Simulation summary

Task: estimate the DFT (r2SCAN) result for monoclinic CdK2P2O7 [#15] (at 300 kelvin).
Answer: ω at 50% κph accumulation (100 nm grains) 64 1/cm and ω at 90% κph accumulation (100 nm grains) 515 1/cm

Q: What does DFT (r2SCAN) give for tetragonal Hg2CuBS4 [#82]?
A: The specific heat at constant volume at 298 K is 0.287 J g⁻¹ K⁻¹.